ordered Ge₀.₂₅Si₀.₇₅O₂ [P3₂21, no. 154] by r2SCAN meta-GGA -> isochoric specific heat at 298 K 0.645 J/(g K)